DFT results

monoclinic zirconia, Cr at the Zr position, most stable configuration of each charge state; r²SCAN (remark: the supercell may bias an open shell's anisotropy; not checked against measurements); lowest principal value of the elastic dipole tensor for q = -2, EF = E_VBM (positive = expansive): -1.0 eV; intermediate principal component of the defect elastic dipole in charge state -2, Fermi energy at the valence-band maximum, positive for a defect that expands the host: 3.7 eV; maximum eigenvalue of the elastic dipole tensor Pij for q = -2 and EF = E_VBM (positive = expansive): 9.2 eV
β-silicon nitride, Mn at the Si position, most stable configuration of each charge state; r²SCAN (remark: the supercell may bias an open shell's anisotropy; not checked against measurements); lowest principal value of the elastic dipole tensor for q = -1, EF = E_VBM (positive = expansive): 7.3 eV; intermediate principal component of the defect elastic dipole in charge state -1, Fermi energy at the valence-band maximum, positive for a defect that expands the host: 14.3 eV; maximum eigenvalue of the elastic dipole tensor Pij for q = -1 and EF = E_VBM (positive = expansive): 15.2 eV
bixbyite In2O3 [Ia-3], F on O's site next to N on O's site, in its lowest form at each charge; r²SCAN (remark: not checked against measurements); minimum principal component of the elastic dipole tensor for q = 0 (positive = expansive): 3.2 eV; middle principal value of the elastic dipole tensor Pij at q = 0 (positive = expands the crystal): 4.3 eV; elastic dipole tensor, max. principal value (q = 0, > 0 for expansion): 5.2 eV
hexagonal gallium nitride, Be at an interstitial site, lowest-energy state along the hop path; r²SCAN (remark: a rival form or path lies close; not checked against measurements); lowest principal value of the elastic dipole tensor for q = +2, EF = E_VBM (positive = expansive): 9.2 eV; intermediate principal component of the defect elastic dipole in charge state +2, Fermi energy at the valence-band maximum, positive for a defect that expands the host: 9.3 eV; maximum eigenvalue of the elastic dipole tensor Pij for q = +2 and EF = E_VBM (positive = expansive): 9.3 eV
zinc-blende SiGe, Ta at an interstitial site, chemically ordered alloy, most stable configuration on the diffusion path; HSE06 (remark: not checked against measurements); minimum principal component of the elastic dipole tensor for q = 0 (positive = expansive): 4.0 eV; middle principal value of the elastic dipole tensor Pij at q = 0 (positive = expands the crystal): 4.0 eV; elastic dipole tensor, max. principal value (q = 0, > 0 for expansion): 6.4 eV
sapphire (alumina), aluminum–oxygen divacancy, most stable configuration of each charge state; HSEsol (remark: the supercell may bias an open shell's anisotropy; not checked against measurements); lowest principal value of the elastic dipole tensor for q = +1, EF = E_VBM (positive = expansive): 1.3 eV; intermediate principal component of the defect elastic dipole in charge state +1, Fermi energy at the valence-band maximum, positive for a defect that expands the host: 6.6 eV; maximum eigenvalue of the elastic dipole tensor Pij for q = +1 and EF = E_VBM (positive = expansive): 13.5 eV
w-aluminum nitride, Zn at the Al position, most stable configuration of each charge state; DD-r²SCAN (remark: not checked against measurements); minimum principal component of the elastic dipole tensor for q = 0 (positive = expansive): 3.0 eV; middle principal value of the elastic dipole tensor Pij at q = 0 (positive = expands the crystal): 7.6 eV; elastic dipole tensor, max. principal value (q = 0, > 0 for expansion): 7.6 eV
beta-gallium oxide [C2/m], Si at the Ga position, most stable configuration of each charge state; HSE06 (remark: not checked against measurements); lowest principal value of the elastic dipole tensor for q = +1, EF = E_VBM (positive = expansive): -6.8 eV; intermediate principal component of the defect elastic dipole in charge state +1, Fermi energy at the valence-band maximum, positive for a defect that expands the host: -5.6 eV; maximum eigenvalue of the elastic dipole tensor Pij for q = +1 and EF = E_VBM (positive = expansive): -3.6 eV